Computed values

Q: What does HSE06 (relaxed in HSE06) give for N on O's site in amorphous In-Ga-Zn oxide (In:Ga:Zn = 10:1:1) (at an O site originally bonded to Zn at 2.03 Å, In at 2.13 Å, In at 2.16 Å, In at 2.37 Å, Fermi level at the conduction band minimum, against ½N2 and ½O2) (remark: a learned potential made the glass; not checked against measurements, and a related check on crystals missed; one site in one model; includes a lasting rearrangement of the glass)?
A: The E^f (q = +1) is 4.83 eV.

Task: estimate the r2SCAN meta-GGA result for wurtzite AlN with In on 8.33% of the cation sites ((0001) film at +1% biaxial strain, one quasi-random Al44In4N48 cell, single domain) (remark: not checked against measurements).
Answer: piezoelectric stress coefficient e33 1.57 C/m², piezoelectric stress coefficient e31 -0.51 C/m², piezoelectric stress coefficient e15 -0.25 C/m² and piezoelectric modulus e31,f of a laterally clamped film -0.98 C/m²

Task: estimate the ωB97M-V//ωB97X-D3(BJ) result for gaseous B(CH2SiMe3)Cl2 (name: dichloro(trimethylsilylmethyl)borane).
Answer: C 2p component of the MO emptied upon vertical ionization 59 %, Cl 3p component of the MO emptied upon vertical ionization 18 %, Si 3p component of the MO emptied upon vertical ionization 12 %, H 1s component of the MO emptied upon vertical ionization 5 % and r.m.s. radius of the orbital that loses an electron on vertical ionisation 2.2 angstrom

Task: estimate the r2SCAN-D4//ωB97X-D3(BJ) result for the Ca(OH) + OH dissociation channel of the isolated Ca(OH)2 molecule (remark: not checked against measurements).
Answer: bond dissociation energy D_0 4.54 eV

Task: estimate the DFT (PBEsol) result for the Cl–vacancy pair moving on the O sublattice in hafnon (HfSiO4) (path: the lowest for long-range travel, charge +3) (remark: not checked against measurements).
Answer: E_mig 3.07 eV

Q: What does DFT (PBEsol) give for a Zn dopant on a Si site (Zn_Si) in CoSi2 (Fm-3m, cubic) (remark: not checked against measurements)?
A: The E_f − E_f,min for Zn sites, Co-rich limit bounded by zero native defect formation energy is 0.00 eV, the E_f − E_f,min for Zn sites, Si-rich limit bounded by zero native defect formation energy is 1.02 eV and the formation energy relative to the most stable Zn site, at the midpoint of the chemical potential range is 0.38 eV.

Task: estimate the transition-state theory on HSE06-D3(BJ)//r2SCAN+rVV10 with a ωB97M-V cluster correction result for the reaction Si3H8(g) → SiH(SiH3)2* + H* (dissociative adsorption) at the two atoms of the upper terrace's last dimer (bare Si and bare Si) on Si(001)-(2×1) with SB steps having rebonded edges and H passivation away from the reaction site (4.73 nm² surface cell) (remark: r2SCAN+rVV10 missed its lab check on barriers).
Answer: log10 of the number of barrier crossings per second per free site from the gas at 1 Torr, 400 °C 2.3, log10 of the number of barrier crossings per second per free site from the gas at 1 Torr, 600 °C 1.9, log10 of the number of barrier crossings per second per free site from the gas at 1 Torr, 800 °C 1.8, log10 of the number of barrier crossings per second per free site from the gas at 1 Torr, 1000 °C 1.7, base-10 logarithm of the rate constant (s⁻¹) at 400 °C, with the adsorbed state as the initial state 9.9 and base-10 logarithm of the rate constant (s⁻¹) at 600 °C, with the adsorbed state as the initial state 10.4

Task: estimate the ωB97M-V/SMD//B3LYP-D4 result for the third transition state in the aqueous cleavage of the Si-Si bond of Si(AsH2)(SiH3)(OH)-SiH3 (a cluster model of silicon with arsenic) by OH⁻ (3 further explicit waters, etchant at 1 mol/L, associative path; at this point: H transfer).
Answer: intrinsic atomic orbital (IAO) charge on the Si center 1.16 e and net atomic charge of the leaving Si from IAO population analysis -0.06 e

Task: estimate the r2SCAN meta-GGA result for an O atom (bonded to 1 In, 1 Ga and 1 Zn; 3.86 Å from the defect) at interstitial H (charge -1; as H on metal; nearest metals In at 1.9 Å, In at 2.2 Å, Ga at 2.6 Å, Ga at 2.6 Å and Zn at 2.8 Å) in InGaZnO4 with an amorphous structure (remark: not checked against measurements; a learned potential made the glass; usually not the lowest form at this charge; without the cell's charged background, about 0.2 eV higher per unit of positive charge; with the core hole its sign may differ).
Answer: initial-state chemical shift of the O 1s binding energy from its mean in the defect-free film -0.11 eV and initial-state O 1s core-level binding energy shift relative to the same atom in the defect-free structure -0.04 eV

Task: estimate the RPBE result for a 4-atom copper nucleus on clean WC(0001) (W-terminated) (lowest total energy among the structures sampled, no cluster-surface reaction) (remark: the same calculation in r2SCAN+rVV10 missed its lab check).
Answer: Eb/n relative to isolated adatoms (positive = attractive) 0.14 eV, detachment energy of one atom to an isolated adatom 0.21 eV, excess energy per atom relative to the bulk metal 0.00 eV, binding energy per atom relative to free atoms (positive = bound) 3.04 eV and fragmentation energy into adsorbed clusters of 2 and 2 atoms 0.53 eV

Task: estimate the r2SCAN meta-GGA result for CdTe (F-43m, cubic) (under [110] uniaxial tensile stress).
Answer: strain energy at 15% tensile strain 75.0 meV/atom, strain energy at 17.5% tensile strain 96.3 meV/atom, strain energy at 20% tensile strain 118.3 meV/atom, strain energy at 22.5% tensile strain 140.3 meV/atom, strain energy at 23.8% tensile strain 151.4 meV/atom and strain energy at 25% tensile strain 161.8 meV/atom

Task: estimate the ωB97M-V//ωB97X-D3(BJ) result for the gas-phase dissociation GeMe2(NH2)⁻ → GeMe(NH2)⁻ + CH3 (remark: not checked against measurements).
Answer: 0 K dissociation energy 2.77 eV

Q: What does HSE06 hybrid DFT give for a Si dangling bond (backed by three O) with Sb in place of the Si near the interface of SiO2 on Si(001) (3.1 Å into the a-SiO2 from interface 1) (remark: one site in one model; shallow levels aren't counted)?
A: The equilibrium charge state for any Fermi level position in the Si gap is 0.00 e.

Task: estimate the optB88-vdW//r2SCAN+rVV10 result for (1-ethyl-1,4-cyclohexadiene)(ethylbenzene)ruthenium adsorbed on a full inhibitor layer of trimethoxy(propyl)silane (bound by Si(nPr)(OMe)3 → SiC5H13O2* + CH3O*; 1.7 per nm²), less one molecule per cell, on pristine TiN(100) (1.78 nm² supercell) (remark: not checked against measurements).
Answer: molecular E_ads, negative for exothermic adsorption -1.35 eV

Task: estimate the r2SCAN+rVV10 result for Ga- and Nb-codoped o-HfO2 (Pca2₁), Ga at 12.5% and Nb at 12.5% of the cation sublattice (zero stress, one Hf24Ga4Nb4O64 special quasirandom structure (SQS)).
Answer: average AIM (Bader) charge of Ga 2.02 e, average AIM (Bader) charge of Hf 2.73 e, average AIM (Bader) charge of Nb 2.88 e and average AIM (Bader) charge of O -1.33 e

Q: What does rev-vdW-DF2 give for Mn-for-Zr substitution in a freestanding 1T-phase ZrS2 monolayer (remark: such values missed their lab check)?
A: The transition level (+2/0) above Ev is -0.39 eV, the transition level (+2/0) below Ec is 1.53 eV and the position of the +2/0 defect transition level relative to E_vac is -6.99 eV.

Task: estimate the HSE06-D3//r2SCAN+rVV10 result for EtCOOH adsorbed on β-Si3N4(0001) with 6.0 NH2 and 6.0 NH per nm² (associative (non-dissociative) adsorption at 0.67 nm⁻²) (remark: not checked against measurements).
Answer: binding energy to the surface (negative if bound) -0.77 eV

Task: estimate the r2SCAN+rVV10 result for a gain peak (mostly the umbrella of CH3 bonded to C) in the infrared difference spectrum (after less before, reacting groups only, field normal to the surface, 20 cm-1 line width) of the step O-H* + Mo(NtBu)2(NMe2)2 → O-Mo(NtBu)2(NMe2)* + HNMe2 on hydroxylated (101) face of α-cristobalite SiO2 with 4.9 OH nm⁻² present as single silanols (cell area 1.6 nm²) (remark: such values missed their lab check in r2SCAN+rVV10; the product may have lower forms).
Answer: harmonic frequency ω 1370 1/cm

Task: estimate the optB88-vdW//rev-vdW-DF2 result for the (201) face of HfSi (Pnma, orthorhombic) (outer planes as cut: HfSi/Hf/Hf/HfSi at depths of 0.0/0.6/0.7/1.3 Å, axes: 6.9 × 3.8 × 5.2 Å) (remark: not checked against measurements).
Answer: work function Φ 4.23 eV

Q: What does DFT (PBEsol) give for AuCu3-type LuGa3?
A: The unit-cell parameter a is 4.135 angstrom.
Experimentally, it has a = 4.19 Å (Cu3Au type).

Task: estimate the r2SCAN+rVV10 result for a 4-layer stack of MoS2 in AbA BcB CaC AbA stacking (sites lettered from the bottom, anions in capitals, doped by two symmetric gates, carriers at 300 K, atoms held fixed) (remark: not checked against measurements).
Answer: carrier fraction in layer 3 (counted from the bottom) at 1×10¹³ cm⁻² electron doping 0.14, carrier fraction in layer 4 (counted from the bottom) at 1×10¹³ cm⁻² electron doping 0.13, carrier fraction in layer 1 (counted from the bottom) at 3×10¹³ cm⁻² electron doping 0.46, carrier fraction in layer 2 (counted from the bottom) at 3×10¹³ cm⁻² electron doping 0.13, carrier fraction in layer 3 (counted from the bottom) at 3×10¹³ cm⁻² electron doping 0.11 and carrier fraction in layer 4 (counted from the bottom) at 3×10¹³ cm⁻² electron doping 0.29

Q: What does rev-vdW-DF2 give for scission of CHNH2* into CHNH* and H* on the (100) face of the δ phase of Ni2Si terminated by Ni (axes b < a < c) (remark: this method missed its lab check)?
A: The activation energy from the adsorbed reactant is 0.85 eV.

Task: estimate the PBE0-D3(BJ)//ωB97X-D3(BJ) result for gaseous Al(NH3) (name: amminealuminium) (remark: not checked against measurements; a structure keeps a stray imaginary mode).
Answer: vertical ionization potential 5.04 eV, AIE 5.07 eV and adiabatic electron affinity for forming the anion as weakly bound fragments 0.17 eV

Task: estimate the r2SCAN+rVV10 with PBEsol's Born charges and ε∞ result for TiO2 anatase ((001) film clamped to the lattice of LaNiO3, space group I41/amd, the ideal anatase cell's axes a ≤ b, single domain at 0 K and fixed strain) (remark: this method missed its lab check).
Answer: cross-plane relative permittivity εr from the D–E chord between ±1 MV/cm 27.5, induced polarization along the film normal at E = 1 MV/cm 2.34 μC/cm² and electrostatic energy density stored at 1 MV/cm along the film normal 1.16 J/cm³